| formula | symmetry | system | functional | result |
|---|---|---|---|---|
| ordered Ga$_{0.75}$Al$_{0.25}$As | Cm, No. 8 | (0 1 0) face, t$_{film}$ = 4.1 Å | PBE | mean distance to the closest neighbouring atom 2.433 Å; film thickness measured between the outermost atomic centers 2.557 Å; minimum nearest-neighbour distance 2.424 Å |
| TaW$_3$Mo$_2$ | Amm2, No. 38 | - | r²SCAN | average bond length from Ta to its 8 closest atoms 2.772 Å |